a-InGaZnO (In:Ga:Zn = 3:1:2), In atom (neighbours O at 2.05, 2.08, 2.14, 2.17 and 2.19 Å; nearest metal In at 3.36 Å; 5.17 Å from the defect) at an O vacancy (charge +1; the missing O was bonded to 1 In, 1 Ga and 2 Zn; nearest metals Ga at 1.8 Å, In at 2.0 Å, Zn at 2.6 Å, Zn at 2.8 Å and Zn at 2.9 Å) by HSE06 on r²SCAN geometries (remark: a learned potential made the glass; the structure isn't a minimum in HSE06; this form is never the stable one in HSE06) => s-like net spin within the atom's PAW radius 0.002 electrons, p-projected spin density integrated over the atomic PAW sphere 0.002 electrons, atomic d spin population ρ<sub>d</sub> within the PAW radius 0.001 electrons
a-InGaZnO (In:Ga:Zn = 1:4:1), O atom (neighbours Ga at 1.94 Å (which has 5 O), Ga at 2.00 Å (4 O), Zn at 2.02 Å (5 O), Zn at 2.06 Å (5 O); 2.85 Å from the defect) at an O vacancy (charge +1; the missing O was bonded to 3 Ga; nearest metals Ga at 1.8 Å, Ga at 2.0 Å, Ga at 2.2 Å, Ga at 3.1 Å and Zn at 3.1 Å) by r2SCAN (remark: a learned potential made the glass; it may ionize in a larger cell; this form is never the stable one in HSE06) => s-like net spin within the atom's PAW radius 0.012 electrons, p-projected spin density integrated over the atomic PAW sphere 0.039 electrons
amorphous In-Ga-Zn oxide (In:Ga:Zn = 1:2:1), Ga atom (neighbours O at 1.83, 1.86 and 1.86 Å; nearest metal In at 2.98 Å; 1.68 Å from the defect) at an O vacancy (charge +1; the missing O was bonded to 1 In and 2 Ga; nearest metals Ga at 1.7 Å, In at 1.8 Å, Ga at 2.8 Å, Zn at 3.3 Å and Ga at 3.4 Å) by HSE06 on r²SCAN geometries (remark: a learned potential made the glass; this form is never the stable one in HSE06) => s-like net spin within the atom's PAW radius 0.061 electrons, p-projected spin density integrated over the atomic PAW sphere 0.083 electrons, atomic d spin population ρ<sub>d</sub> within the PAW radius 0.012 electrons
a-InGaZnO (In:Ga:Zn = 3:2:1), O atom (neighbours In at 2.11 Å (which has 6 O), In at 2.15 Å (5 O), In at 2.19 Å (6 O), Zn at 2.20 Å (5 O); 3.28 Å from the defect) at an O vacancy (charge +1; the missing O was bonded to 2 In and 2 Ga; nearest metals In at 2.1 Å, Ga at 2.3 Å, In at 2.3 Å, Ga at 2.4 Å and In at 3.0 Å) by LAK on r²SCAN geometries (remark: a learned potential made the glass; it may ionize in a larger cell; this form is never the stable one in HSE06) => s-like net spin within the atom's PAW radius 0.007 electrons, p-projected spin density integrated over the atomic PAW sphere 0.038 electrons
a-InGaO (In:Ga = 1:2), O atom (neighbours Ga at 1.79 Å (which has 3 O), In at 2.12 Å (5 O), In at 2.22 Å (7 O); 2.72 Å from the defect) at an O vacancy (charge +1; the missing O was bonded to 2 Ga; nearest metals Ga at 1.7 Å, Ga at 1.9 Å, Ga at 2.6 Å, In at 3.3 Å and In at 3.6 Å) by HSE06 on r²SCAN geometries (remark: a learned potential made the glass; this form is never the stable one in HSE06) => s-like net spin within the atom's PAW radius 0.006 electrons, p-projected spin density integrated over the atomic PAW sphere 0.072 electrons
a-GaZnO (Ga:Zn = 2:1), Ga atom (neighbours O at 1.82, 1.83 and 1.87 Å; H at 1.71 Å; nearest metal Ga at 2.82 Å; 1.68 Å from the defect) at an O vacancy holding one H (charge 0; as H on metal; the missing O was bonded to 3 Ga; nearest metals Ga at 1.7 Å, Ga at 1.9 Å, Ga at 2.2 Å, Zn at 3.1 Å and Ga at 3.1 Å) by r2SCAN (remark: a learned potential made the glass; this form is never the stable one in HSE06) => s-like net spin within the atom's PAW radius 0.004 electrons, p-projected spin density integrated over the atomic PAW sphere 0.014 electrons, atomic d spin population ρ<sub>d</sub> within the PAW radius 0.017 electrons
a-InGaZnO (In:Ga:Zn = 4:2:3), In atom (neighbours O at 2.05, 2.09, 2.12, 2.21 and 2.36 Å; nearest metal Ga at 3.34 Å; 2.26 Å from the defect) at an O vacancy (charge +1; the missing O was bonded to 3 In; nearest metals In at 1.9 Å, In at 2.2 Å, In at 2.3 Å, Ga at 3.0 Å and Zn at 3.1 Å) by HSE06 on r²SCAN geometries (remark: a learned potential made the glass; it may ionize in a larger cell; this form is never the stable one in HSE06) => s-like net spin within the atom's PAW radius 0.012 electrons, p-projected spin density integrated over the atomic PAW sphere 0.011 electrons, atomic d spin population ρ<sub>d</sub> within the PAW radius 0.005 electrons
a-InGaZnO (In:Ga:Zn = 5:1:6), In atom (neighbours O at 2.05, 2.11, 2.15, 2.18 and 2.40 Å; nearest metal In at 2.99 Å; 2.79 Å from the defect) at an O vacancy holding two H (charge +1; as two H on metals; the missing O was bonded to 2 In and 1 Ga; nearest metals Ga at 1.7 Å, In at 2.1 Å, Zn at 3.1 Å, In at 3.3 Å and Zn at 3.3 Å) by LAK on r²SCAN geometries (remark: a learned potential made the glass; the structure isn't a minimum in HSE06; this form is never the stable one in HSE06) => s-like net spin within the atom's PAW radius -0.002 electrons, p-projected spin density integrated over the atomic PAW sphere -0.003 electrons, atomic d spin population ρ<sub>d</sub> within the PAW radius -0.001 electrons
a-InGaZnO (In:Ga:Zn = 2:3:1), O atom (neighbours Ga at 1.90 Å (which has 4 O), Zn at 2.03 Å (4 O), Ga at 2.03 Å (5 O), In at 2.19 Å (5 O); 2.37 Å from the defect) at an O vacancy (charge +1; the missing O was bonded to 1 In and 2 Ga; nearest metals Ga at 1.8 Å, In at 2.1 Å, Ga at 2.6 Å, Ga at 3.4 Å and Ga at 3.7 Å) by LAK on r²SCAN geometries (remark: a learned potential made the glass; this form is never the stable one in HSE06) => s-like net spin within the atom's PAW radius 0.009 electrons, p-projected spin density integrated over the atomic PAW sphere 0.042 electrons
amorphous In-Zn oxide (In:Zn = 2:1), O atom (neighbours Zn at 1.98 Å (which has 5 O), Zn at 2.02 Å (4 O), In at 2.14 Å (5 O); 2.31 Å from the defect) at interstitial H (charge 0; as H on metal; nearest metals Zn at 1.7 Å, Zn at 2.4 Å, In at 2.8 Å, In at 3.1 Å and Zn at 3.2 Å) by r2SCAN (remark: a learned potential made the glass; the structure isn't a minimum in HSE06; this form is never the stable one in HSE06) => s-like net spin within the atom's PAW radius 0.007 electrons, p-projected spin density integrated over the atomic PAW sphere 0.142 electrons
a-InGaZnO (In:Ga:Zn = 1:3:2), O atom (neighbours Ga at 1.86 Å (which has 4 O), Zn at 1.94 Å (4 O), Zn at 1.94 Å (4 O), In at 2.40 Å (4 O); 3.03 Å from the defect) at an O vacancy (charge +1; the missing O was bonded to 2 In and 1 Ga; nearest metals In at 1.6 Å, In at 2.3 Å, Ga at 2.8 Å, Zn at 3.3 Å and Ga at 3.4 Å) by HSE06 on r²SCAN geometries (remark: a learned potential made the glass; this form is never the stable one in HSE06) => s-like net spin within the atom's PAW radius 0.006 electrons, p-projected spin density integrated over the atomic PAW sphere 0.048 electrons
a-InGaZnO<sub>4</sub> (cooling rate 3 K/ps), O atom (neighbours Zn at 1.94 Å (which has 4 O), Zn at 1.96 Å (5 O), In at 2.30 Å (5 O); 2.32 Å from the defect) at interstitial H (charge 0; as H on metal; nearest metals Zn at 1.8 Å, Zn at 1.9 Å, Ga at 2.5 Å, Zn at 2.8 Å and Ga at 3.2 Å) by LAK on r²SCAN geometries (remark: a learned potential made the glass; the structure isn't a minimum in HSE06; this form is never the stable one in HSE06) => s-like net spin within the atom's PAW radius 0.006 electrons, p-projected spin density integrated over the atomic PAW sphere 0.178 electrons
amorphous In-Ga oxide (In:Ga = 3:1), O atom (neighbours Ga at 1.89 Å (which has 3 O), In at 2.17 Å (5 O), In at 2.24 Å (6 O), In at 2.26 Å (6 O); 2.8 Å from the defect) at an O vacancy (charge +1; the missing O was bonded to 2 In and 2 Ga; nearest metals Ga at 1.8 Å, Ga at 2.2 Å, In at 2.5 Å, In at 2.6 Å and In at 3.6 Å) by HSE06 on r²SCAN geometries (remark: a learned potential made the glass; it may ionize in a larger cell; this form is never the stable one in HSE06) => s-like net spin within the atom's PAW radius 0.007 electrons, p-projected spin density integrated over the atomic PAW sphere 0.035 electrons
a-InGaZnO (In:Ga:Zn = 1:1:2), In atom (neighbours O at 2.13, 2.14, 2.30, 2.33 and 2.35 Å; nearest metal Zn at 2.92 Å; 2.11 Å from the defect) with the most spin in its sphere at an O vacancy (charge +1; the missing O was bonded to 2 In and 2 Zn; nearest metals Zn at 2.0 Å, In at 2.1 Å, In at 2.3 Å, Zn at 2.4 Å and In at 3.2 Å) by r2SCAN (remark: a learned potential made the glass; this form is never the stable one in HSE06) => s-like net spin within the atom's PAW radius 0.075 electrons, p-projected spin density integrated over the atomic PAW sphere 0.047 electrons, atomic d spin population ρ<sub>d</sub> within the PAW radius 0.004 electrons
a-InGaZnO (In:Ga:Zn = 4:1:1), In atom (neighbours O at 2.07, 2.17, 2.21 and 2.24 Å; nearest metal Zn at 2.91 Å; 2.64 Å from the defect) with the most spin in its sphere at an O vacancy (charge +1; the missing O was bonded to 3 In and 2 Zn; nearest metals In at 2.4 Å, Zn at 2.4 Å, In at 2.5 Å, Zn at 2.5 Å and In at 2.6 Å) by r2SCAN (remark: a learned potential made the glass; it may ionize in a larger cell; this form is never the stable one in HSE06) => s-like net spin within the atom's PAW radius 0.117 electrons, p-projected spin density integrated over the atomic PAW sphere 0.062 electrons, atomic d spin population ρ<sub>d</sub> within the PAW radius 0.002 electrons
a-InGaZnO (In:Ga:Zn = 1:3:6), O atom (neighbours Ga at 1.90 Å (which has 3 O), Zn at 1.93 Å (4 O), Zn at 1.99 Å (4 O), Zn at 2.28 Å (5 O); 2.73 Å from the defect) at an O vacancy (charge +1; the missing O was bonded to 2 Ga and 1 Zn; nearest metals Ga at 1.8 Å, Zn at 2.2 Å, Ga at 2.3 Å, Zn at 3.1 Å and Ga at 3.1 Å) by LAK on r²SCAN geometries (remark: a learned potential made the glass; it may ionize in a larger cell; this form is never the stable one in HSE06) => s-like net spin within the atom's PAW radius 0.008 electrons, p-projected spin density integrated over the atomic PAW sphere 0.060 electrons
a-GaZnO (Ga:Zn = 1:5), Ga atom (neighbours O at 1.84, 1.93, 1.94, 1.98 and 2.11 Å; nearest metal Zn at 2.91 Å; 4.17 Å from the defect) at interstitial H (charge 0; as H on metal; nearest metals Zn at 1.7 Å, Zn at 1.8 Å, Zn at 3.0 Å, Zn at 3.1 Å and Zn at 3.3 Å) by LAK on r²SCAN geometries (remark: a learned potential made the glass; this form is never the stable one in HSE06) => s-like net spin within the atom's PAW radius -0.001 electrons, p-projected spin density integrated over the atomic PAW sphere 0.000 electrons, atomic d spin population ρ<sub>d</sub> within the PAW radius 0.001 electrons
glassy Ga<sub>2</sub>O<sub>3</sub>, Ga atom (neighbours O at 1.82, 1.87 and 1.90 Å; nearest metal Ga at 2.99 Å; 2.2 Å from the defect) with the most spin in its sphere at interstitial H (charge 0; as a hydroxyl; nearest metals Ga at 2.2 Å, Ga at 2.6 Å, Ga at 2.7 Å, Ga at 2.7 Å and Ga at 2.7 Å) by LAK on r²SCAN geometries (remark: a learned potential made the glass; this form is never the stable one in HSE06) => s-like net spin within the atom's PAW radius 0.170 electrons, p-projected spin density integrated over the atomic PAW sphere 0.142 electrons, atomic d spin population ρ<sub>d</sub> within the PAW radius 0.000 electrons
a-InGaO (In:Ga = 1:1), In atom (neighbours O at 2.10, 2.19, 2.23, 2.27, 2.31, 2.49 and 2.62 Å; nearest metal Ga at 3.13 Å; 4.01 Å from the defect) at an O vacancy (charge +1; the missing O was bonded to 2 In and 1 Ga; nearest metals Ga at 2.0 Å, In at 2.1 Å, In at 2.2 Å, Ga at 3.7 Å and In at 3.7 Å) by r2SCAN (remark: a learned potential made the glass; this form is never the stable one in HSE06) => s-like net spin within the atom's PAW radius 0.003 electrons, p-projected spin density integrated over the atomic PAW sphere 0.000 electrons, atomic d spin population ρ<sub>d</sub> within the PAW radius 0.000 electrons
a-InZnO (In:Zn = 1:3), Zn atom (neighbours O at 1.95, 1.96, 2.04 and 2.25 Å; nearest metal Zn at 2.64 Å; 1.75 Å from the defect) at an O vacancy (charge +1; the missing O was bonded to 2 In and 1 Zn; nearest metals Zn at 1.8 Å, In at 2.2 Å, In at 2.3 Å, Zn at 3.2 Å and Zn at 3.3 Å) by HSE06 on r²SCAN geometries (remark: a learned potential made the glass; it may ionize in a larger cell; this form is never the stable one in HSE06) => s-like net spin within the atom's PAW radius 0.004 electrons, p-projected spin density integrated over the atomic PAW sphere 0.008 electrons, atomic d spin population ρ<sub>d</sub> within the PAW radius 0.011 electrons
a-InGaZnO (In:Ga:Zn = 3:1:1), In atom (neighbours O at 2.05, 2.10, 2.15, 2.22 and 2.22 Å; nearest metal Ga at 3.15 Å; 4.66 Å from the defect) at an O vacancy (charge +1; the missing O was bonded to 4 In; nearest metals In at 2.1 Å, In at 2.2 Å, In at 2.5 Å, In at 2.6 Å and In at 3.6 Å) by LAK on r²SCAN geometries (remark: a learned potential made the glass; the structure isn't a minimum in HSE06; this form is never the stable one in HSE06) => s-like net spin within the atom's PAW radius 0.004 electrons, p-projected spin density integrated over the atomic PAW sphere 0.005 electrons, atomic d spin population ρ<sub>d</sub> within the PAW radius 0.001 electrons
a-GaZnO (Ga:Zn = 1:1), Zn atom (neighbours O at 1.95, 1.97, 1.98 and 2.00 Å; nearest metal Zn at 2.72 Å; 4.87 Å from the defect) at an O vacancy holding one H (charge 0; as H on metal; the missing O was bonded to 2 Ga and 2 Zn; nearest metals Ga at 1.8 Å, Ga at 1.8 Å, Zn at 2.3 Å, Zn at 2.3 Å and Zn at 3.5 Å) by r2SCAN (remark: a learned potential made the glass; this form is never the stable one in HSE06) => s-like net spin within the atom's PAW radius 0.004 electrons, p-projected spin density integrated over the atomic PAW sphere 0.003 electrons, atomic d spin population ρ<sub>d</sub> within the PAW radius 0.001 electrons
a-InGaZnO (In:Ga:Zn = 2:1:2), O atom (neighbours Ga at 1.84 Å (which has 3 O), In at 2.12 Å (4 O), In at 2.23 Å (6 O); 3.05 Å from the defect) at an O vacancy (charge +1; the missing O was bonded to 2 In, 1 Ga and 1 Zn; nearest metals Ga at 1.8 Å, Zn at 1.9 Å, In at 2.7 Å, In at 2.7 Å and Zn at 3.3 Å) by LAK on r²SCAN geometries (remark: a learned potential made the glass; this form is never the stable one in HSE06) => s-like net spin within the atom's PAW radius 0.005 electrons, p-projected spin density integrated over the atomic PAW sphere 0.060 electrons
a-InGaZnO (In:Ga:Zn = 2:1:1), H atom (neighbours Zn at 1.80 Å (which has 4 O), Zn at 1.90 Å (4 O), In at 2.02 Å (5 O); nearest O at 2.21 and 2.33 Å) with the most spin in its sphere at interstitial H (charge 0; as H on metal; nearest metals Zn at 1.8 Å, Zn at 1.9 Å, In at 2.0 Å, Zn at 2.4 Å and Ga at 3.2 Å) by HSE06 on r²SCAN geometries (remark: a learned potential made the glass; this form is never the stable one in HSE06) => s-like net spin within the atom's PAW radius 0.229 electrons